Q: What does r²SCAN give for FeCo₇ in P4/mmm, no. 123?
A: The unscreened plasma frequency is 7.31 eV, the rms electron group velocity at E_F is 5.71 ×10⁵ m/s, the ρλ is 6.63 ×10⁻¹⁶ Ω m² and the spin polarization of the current is 49 %.